Computed values

Formula	Symmetry	Theory	Formation energy from the elements [eV/atom]	experiment
GeRuO$_{3}$	Cmc2$_{1}$	DFT-r2SCAN	-1.40	-
CrRuF8	P-1	r²SCAN+U+rVV10	-2.26	-
Ca(BrO$_{3}$)$_{2}$	P-3	DFT-r2SCAN	-0.68	Ca(BrO3)2 (phase not stated): formation enthalpy -163.9 kcal/mol (298 K)
La$_{2}$MoO$_{5}$	Pnma	DFT-r2SCAN	-3.08	-
SrTeF$_{6}$	P2$_{1}$/c	DFT-r2SCAN	-2.99	-
ZnSc$_{2}$S$_{4}$	P4/mmm	DFT-r2SCAN	-1.54	-
BiSbS$_{3}$	R3m	r²SCAN+rVV10	-0.33	-
GaMo$_{3}$N$_{5}$	Pna2$_{1}$	r²SCAN+rVV10	-0.57	-
CoSbF$_{6}$	P-3	r²SCAN+U+rVV10	-2.38	-
SnSe7	P-1	r²SCAN+rVV10	-0.12	-
V$_{2}$Se$_{9}$	C2/c	r²SCAN+rVV10	-0.47	-
V$_{2}$MoSe$_{6}$	P6$_{3}$/mmc	r²SCAN+rVV10	-0.82	-
Zn$_{3}$Sb$_{2}$As$_{4}$	P2$_{1}$/c	r²SCAN+rVV10	-0.15	-
ThTi$_{6}$N$_{2}$	P2$_{1}$2$_{1}$2	DFT-r2SCAN	-0.93	-
Zr3Be4B4	I4/mmm	DFT-r2SCAN	-0.53	-
KNbO$_{2}$	P6$_{3}$/mmc	r²SCAN+rVV10	-2.41	-
Th$_{2}$TiNbSb$_{2}$	Immm	DFT-r2SCAN	-0.64	-
Sc3InSe6	Pna21	r²SCAN+rVV10	-1.58	-
Hf$_{2}$CuSi$_{3}$	Imma	DFT-r2SCAN	-0.61	-
CaNF	C2/m	DFT-r2SCAN	-2.42	-
Ba2Y2S5	P21/m	DFT-r2SCAN	-2.43	-
Cu$_{3}$OCl$_{2}$	C2/c	r²SCAN+U	-0.60	-
Cu2GeO5	P-1	DFT-r2SCAN	-0.98	-
La3Th4Ga3	P63mc	DFT-r2SCAN	-0.32	-